At the SevenNet-0 (machine-learned potential) level, Cd2LaKO4 [P4/mmm] (uniaxially strained by +1% along [100]) shows a volume of 16.9 Å³/atom.